First-principles data

At the SCAN+rVV10 level, a (100) film of NbFe4B2 (about 8 Å thick (on the ordered crystal's own axes), with Os for the outermost Fe) shows a density of states within about 0.2 eV of the Fermi level of 0.923 states/eV per atom. According to PBEsol, a (001) slab of orthorhombic RuLiO₃ [No. 62] (film 5.0 angstroms in thickness) has a density of states within about 0.2 eV of the Fermi level of 0.649 states/eV per atom. According to PBEsol, the (111) surface of Ti2Co6B [Fm-3m] (16.7 Å film) has a density of states within about 0.2 eV of the Fermi level of 0.900 states/eV per atom, a spin polarisation near the Fermi level of -14.87 % and a largest spin moment on one atom of 0.635 μB. According to PBEsol, tetragonal Cu₂AgY₃ [No. 123] has a density of states within about 0.2 eV of the Fermi level of 0.576 states/eV per atom, a shear modulus (Hill average) of 34.53 GPa, a Young's modulus (Hill average) of 90.01 GPa, an elastic constant C11 of 114.8 GPa, an elastic constant C12 of 56.85 GPa and an elastic constant C13 of 56.46 GPa. At the PBEsol level, the (001) surface of Cr2Rh5 [C2/c] (13.5 Å film) shows a density of states within about 0.2 eV of the Fermi level of 1.224 states/eV per atom, a spin polarisation near the Fermi level of 7.81 % and a largest spin moment on one atom of 2.260 μB. At the r2SCAN level, a (101̄0) slab of hexagonal AlIrTa [No. 189] (film 12.8 angstroms in thickness) shows a density of states within about 0.2 eV of the Fermi level of 0.601 states/eV per atom. At the r2SCAN level, a (110) slab of cubic Cr₂WTa [No. 225] (film 6.4 angstroms in thickness) shows a density of states within about 0.2 eV of the Fermi level of 1.252 states/eV per atom. At the PBEsol level, the (110) surface of Ti3RhZn2 [P4mm] (8.8 Å film) shows a density of states within about 0.2 eV of the Fermi level of 1.040 states/eV per atom. According to PBEsol, V4C2PS [P-6m2] has a density of states within about 0.2 eV of the Fermi level of 0.559 states/eV per atom, a shear modulus (Hill average) of 142.7 GPa, a Young's modulus (Hill average) of 355.5 GPa, an elastic constant C11 of 392.0 GPa, an elastic constant C12 of 112.9 GPa and an elastic constant C13 of 178.9 GPa. At the LDA level, a (110) slab of tetragonal GaZn₂Au [No. 123] (film 4.9 angstroms in thickness) shows a density of states within about 0.2 eV of the Fermi level of 0.331 states/eV per atom. At the HSEsol level, a (010) slab of monoclinic Sc₆GeSe₂S₃ [No. 12] (film 11.2 angstroms in thickness) shows a density of states within about 0.2 eV of the Fermi level of 0.365 states/eV per atom. According to r2SCAN, the (001) surface of NbNi2 [I4/mmm] (15.6 Å film) (remark: doubtful: the average over energy may be far from the value at the Fermi level itself, and can even change the other way) has a density of states within about 0.2 eV of the Fermi level of 0.677 states/eV per atom. According to HISS, a (110) slab of tetragonal Ir₈Nb [No. 139] (film 5.8 angstroms in thickness) has a density of states within about 0.2 eV of the Fermi level of 0.768 states/eV per atom. According to r2SCAN, a (0001) slab of hexagonal Co₃Rh [No. 194] (film 8.1 angstroms in thickness) has a density of states within about 0.2 eV of the Fermi level of 0.576 states/eV per atom, a spin polarisation near the Fermi level of -61.93 % and a largest spin moment on one atom of 2.086 μB. At the rev-vdW-DF2 level, a (112̄0)-oriented film of Sc₂SiS (approx. thickness: 7 Å, orientation: {110} (parent cubic basis), substitution: In for outermost Sc) (remark: doubtful) shows a density of states within about 0.2 eV of the Fermi level of 0.238 states/eV per atom. At the HSE06 level, a (110) slab of cubic Al₂NiPt [No. 225] (film 8.4 angstroms in thickness) (remark: doubtful) shows a density of states within about 0.2 eV of the Fermi level of 0.306 states/eV per atom. At the PBEsol level, tetragonal Ru₃Nb [No. 139] shows a density of states within about 0.2 eV of the Fermi level of 1.044 states/eV per atom and a mean Fermi velocity of 4.684 10⁵ m/s. According to WC, a (101̄1) slab of D019 Fe₃Ge [No. 194] (film 15.1 angstroms in thickness) has a density of states within about 0.2 eV of the Fermi level of 0.882 states/eV per atom, a spin polarisation near the Fermi level of -15.22 % and a largest spin moment on one atom of 2.343 μB. At the HSE06 level, a (001) slab of tetragonal PtIr [No. 141] (film 15.5 angstroms in thickness) shows a density of states within about 0.2 eV of the Fermi level of 0.881 states/eV per atom. According to r2SCAN, monoclinic In₂Nb₅ [No. 12] has a density of states within about 0.2 eV of the Fermi level of 0.838 states/eV per atom. According to PBEsol, trigonal Sn₄CuAuNi₂ [No. 164] has a density of states within about 0.2 eV of the Fermi level of 0.425 states/eV per atom, a shear modulus (Hill average) of 44.62 GPa, a Young's modulus (Hill average) of 118.2 GPa, an elastic constant C11 of 156.5 GPa, an elastic constant C12 of 95.21 GPa and an elastic constant C13 of 81.45 GPa. At the BLYP level, a (001) slab of monoclinic WSi₂O₆ [No. 15] (film 4.8 angstroms in thickness) shows a density of states within about 0.2 eV of the Fermi level of 0.294 states/eV per atom. At the PBEsol level, a (110) slab of Heusler AlPd₂Hf (film 9.0 angstroms in thickness) shows a density of states within about 0.2 eV of the Fermi level of 0.559 states/eV per atom. According to v2-sregTM, orthorhombic Al₂AgSrSi [No. 44] has a density of states within about 0.2 eV of the Fermi level of 0.225 states/eV per atom. At the HSE06 level, a (100) slab of monoclinic MoV₁₀ [No. 12] (film 10.6 angstroms in thickness) shows a density of states within about 0.2 eV of the Fermi level of 0.884 states/eV per atom. According to HSEsol, a (101) slab of tetragonal RuCr₂V₃ [No. 123] (film 11.0 angstroms in thickness) has a density of states within about 0.2 eV of the Fermi level of 0.556 states/eV per atom. According to rev-vdW-DF2, a (112̄0) slab of hexagonal Hf₄SbAsP₂ [No. 187] (film 9.3 angstroms in thickness) has a density of states within about 0.2 eV of the Fermi level of 0.434 states/eV per atom. At the r2SCAN level, a (001) slab of orthorhombic Ga₅CrTi₆ [No. 71] (film 18.0 angstroms in thickness) shows a density of states within about 0.2 eV of the Fermi level of 0.901 states/eV per atom. According to HSE06, tetragonal NiPdPtMo [No. 99] has a density of states within about 0.2 eV of the Fermi level of 0.524 states/eV per atom and a mean Fermi velocity of 6.175 10⁵ m/s. At the WC level, Y2CuTe [Cmcm] shows a density of states within about 0.2 eV of the Fermi level of 0.644 states/eV per atom. At the HSE06 level, the (001) surface of Ta5WMo6 [Immm] (20.3 Å film) shows a density of states within about 0.2 eV of the Fermi level of 0.575 states/eV per atom. At the BEEF-vdW level, a (101̄1) slab of hexagonal ZnCuBa₂ [No. 194] (film 11.2 angstroms in thickness) shows a density of states within about 0.2 eV of the Fermi level of 0.978 states/eV per atom.